First-principles data

- aluminum nitride (AlN) (space group P63mc), ordered Cd-for-Al substitution (1 per 8 Al sites), wurtzite phase, neutral Al7CdN8 cell with P3m1 symmetry, under uniaxial tensile stress in the [0001] direction: GGA-PBEsol (remark: not checked against measurements; earlier instabilities weren't tested) Δσ_ideal/σ_ideal(pure host) -18.4 %
- the reaction Cu(dmap)2* → Cu(CH3N(CH3)CH2C(CH3)O)(dmap)* + H* on Al-terminated θ-CuAl2(001), dmap: 1-dimethylamino-2-propoxide: harmonic transition-state theory on r²SCAN+rVV10//rev-vdW-DF2 (remark: the same calculation in rev-vdW-DF2 missed its lab check on barriers; a bond is so stretched that an adsorbate may be little more than its pieces; the barrier may be too low, as DFT didn't follow the whole path) 300 °C reverse rate constant per site at unit coverages, log10(k/s⁻¹) 2.6
- HBr on a Si(100)-(2×1) slab whose dimers each hold one OH and one H, with all OH on the same side of the row, coverage 0.85 per nm², reacted: split into Br (unbound) and H (on O), 1 Br-H bond opened: ωB97M-V//r²SCAN+rVV10 (remark: not checked against measurements; other products may be lower) energy change on reactive adsorption of the gas-phase molecule (negative if exothermic) -0.44 eV
- Pt-Cu compound Pt7Cu (space group Fm-3m): r²SCAN (remark: not checked against measurements) resistivity–mean free path product, constant-λ approximation 5.04 ×10⁻¹⁶ Ω m²
- glassy InGaZnO4, In atom (neighbours O at 2.01, 2.07, 2.12, 2.18 and 2.44 Å; nearest metal Zn at 3.00 Å; 4.78 Å from the defect) at an O vacancy (charge +1; the missing O was bonded to 2 In and 1 Zn; nearest metals In at 1.9 Å, In at 2.2 Å, Zn at 2.5 Å, Ga at 3.4 Å and Ga at 3.6 Å): HSE06 on r²SCAN geometries (remark: not checked against measurements; a learned potential made the glass; this method's Ga and In couplings were 30 to 70% too small in two measured radicals; the isotropic part lacks core polarization; this form is never the stable one in HSE06) isotropic hyperfine interaction with the indium-115 nucleus 34.8 MHz, ¹¹⁵In HFCC (smallest-magnitude principal component) 34.2 MHz, ¹¹⁵In hyperfine coupling tensor principal component (intermediate in magnitude) 34.5 MHz, ¹¹⁵In A-tensor principal value (largest by absolute value) 35.8 MHz
- amorphous SiO2 with 4.1 OH per nm², reaction O-H* + Hf(MeCp)2Me(OMe) → O-Hf(MeCp)2Me* + MeOH (Hf(MeCp)2Me(OMe) = methoxo(methyl)bis(methylcyclopentadienyl)hafnium) at a full inhibitor layer of bis(dimethylamino)dimethylsilane (bound by SiMe2(NMe2)2 + H* → SiC4H12N* + C2H7N; 2.1 per nm²), less one molecule per cell,, 1.45 nm² cell, gas at 10 Pa: transition-state theory on ωB97M-V//r²SCAN+rVV10 (remark: not checked against measurements; one patch of a glass that a learned potential made; the reference layer relaxed to a lower form; the slab has a lower form; with estimated vibrations) common logarithm of the net per-site reaction rate in s⁻¹ at 150 °C, competition from other reactions ignored 0.1, common logarithm of the net per-site reaction rate in s⁻¹ at 250 °C, competition from other reactions ignored -0.7, common logarithm of the net per-site reaction rate in s⁻¹ at 350 °C, competition from other reactions ignored -1.2
- perovskite SrTiO3 with 3 Ba for Sr in 4 formula units, lowest arrangement found, (001) film at 0% biaxial strain, space group Pm: r²SCAN+rVV10 (remark: not checked against measurements; for one orientation of the dopants) normalised weight w_O at the valence band edge 0.99, Ti contribution to the conduction band minimum 0.90, O contribution to the conduction band minimum 0.08
- gas-phase reaction BH2(NEtMe) → BH + HNEtMe: transition-state theory on PBE0-D3(BJ) (remark: not checked against measurements; the saddle lies below the separated products) log10 of the first-order rate coefficient at the high-pressure limit, in s⁻¹, at 200 °C -40.3, log10 of the first-order rate coefficient at the high-pressure limit, in s⁻¹, at 300 °C -30.1, log10 of the first-order rate coefficient at the high-pressure limit, in s⁻¹, at 400 °C -23.0
- reaction 1/2 [RhCl(CO)2]2(g) + 1/6 (CH3)2NNH2(g) → Rh(s) + 1/3 HCN(g) + 2 CO(g) + HCl(g): rev-vdW-DF2 (remark: this method missed its lab check, putting depositions too far uphill) electronic energy of reaction 2.10 eV, reaction Gibbs energy at 200 °C with all gaseous species at partial pressures of 1 bar 0.07 eV, reaction Gibbs energy at 300 °C with all gaseous species at partial pressures of 1 bar -0.31 eV, reaction Gibbs energy at 400 °C with all gaseous species at partial pressures of 1 bar -0.68 eV
- H loss from CH3CH(CH3)CH3* to give CH3C(CH3)CH3* and H* on the N-terminated (10-11) facet of epsilon-TaN: rev-vdW-DF2 (remark: this method missed its lab check) activation energy (E_a) relative to the adsorbed reactant state 0.52 eV, transition-state energy referenced to the vapor-phase reactant -0.17 eV
- amorphous In-Ga-Zn oxide (In:Ga:Zn = 3:1:2), O atom (bonded to 3 In; 2.73 Å from the defect) at an O vacancy holding one H (charge -1; as H on metal; the missing O was bonded to 2 In, 1 Ga and 1 Zn; nearest metals Ga at 1.9 Å, Zn at 1.9 Å, In at 2.1 Å, In at 2.3 Å and In at 3.7 Å): r²SCAN (remark: not checked against measurements; a learned potential made the glass; metals trap two of the electrons, and in HSE06 such forms are almost never as stable as charge +1; without the cell's charged background, about 0.2 eV higher per unit of positive charge; with the core hole its sign may differ) initial-state O 1s core-level binding energy shift relative to the O average in the defect-free film -0.45 eV, initial-state chemical shift of the O 1s XPS binding energy from the same atom's defect-free value 0.01 eV
- gaseous trimethoxo(pentamethylcyclopentadienyl)titanium (Ti(C5Me5)(OMe)3), C atom (bonded to 3 C and Ti; one of 5 alike), gas phase, single molecule: PBEsol ΔSCF on r²SCAN+rVV10 geometries C 1s CEBE (vs. vacuum, calibrated to one measured line) 289.71 eV, ΔE_B(C 1s) relative to C bound to 4 H in CH4(g) -1.13 eV
- gas-phase dissociative ionization e⁻ + GaMe2(PH3) → GaMe(PH3)⁺ + CH3 + 2 e⁻: ωB97M-V//ωB97X-D3(BJ) (remark: not checked against measurements) thermodynamic threshold energy at 0 K 8.49 eV
- gallium- and scandium-doped Pca2_1 Hf0.5Zr0.5O2 with the two dopants on 6.25% and 6.25% of the cation sites respectively and 3.12% of the O sites vacant for charge compensation, mechanically free, single Hf14Zr14Ga2Sc2O62 SQS, monodomain, long axis as 1, polarization as 3, sign of P taken from the fluorite reference: HSE (remark: not checked against measurements; the polar phase is strongly distorted; a more distorted form of the stress-free polar phase is lower) piezoelectric charge coefficient (d33) -2.2 pm/V, piezoelectric charge coefficient (d31) -4.6 pm/V, piezoelectric charge coefficient (d32) -1.9 pm/V, piezoelectric charge coefficient (d15) -4.1 pm/V, piezoelectric charge coefficient (d24) 6.8 pm/V, substrate-clamped piezoelectric response d33,f along c -3.92 pm/V
- the transition state of the gas-phase oxidative addition Pt(CH2CHCH2)2 + Si2H6 → Pt(CH2CHCH2)2(SiH3)2, singlet path: ωB97X-D3(BJ) d(Si–Si) of the breaking bond 2.43 Å, Si-Si Mayer bond order (breaking bond) 0.83, r(Pt–Si) for the bond being formed 2.69 Å, Mayer bond order of the incipient Pt···Si bond 0.30
- a 4-layer stack of WS2 in AbA BcB CbC BcB stacking, sites lettered from the bottom, anions in capitals: r²SCAN+rVV10 a (constrained to the monolayer lattice constant a_ML) 3.173 Å